Compound, Symmetry, Functional, Remark, Formation enthalpy [eV/atom]
Fe5CoPd4, Pmmm, r2SCAN+rVV10, doubtful: it includes the strain energy of another functional's geometry, -0.08
orthorhombic Ba5S4Te, #71, GGA-PBEsol, -, -2.02
Ba2Pt6GeAs, R-3m, OFR2, doubtful: it includes the strain energy of another functional's geometry, -0.68
monoclinic NaAuPbSe2, #13, SevenNet-l3i5 (machine-learned potential), -, -0.60
cubic Ba3SiS5, #215, SevenNet-0+D3(BJ) (machine-learned potential), -, -1.77
orthorhombic BaMg6AgAu3, #38, LDA, doubtful: it includes the strain energy of another functional's geometry, -0.48
LaRhGa4Ge2, P4/mmm, r²SCAN, -, -0.55
orthorhombic Y6Rh5Pd, #65, r2SCAN+D3(BJ), -, -0.90
trigonal BaAlAsPO8, #156, HSE, -, -2.19
monoclinic Cd3Zn2S3Te2, #8, vdW-DF2, doubtful: it includes the strain energy of another functional's geometry, -0.62
monoclinic InGa2P2Sb, #8, GGA-PBEsol, -, -0.18
monoclinic Zn3CuSn3SiP8, #5, WC, doubtful: it includes the strain energy of another functional's geometry, -0.14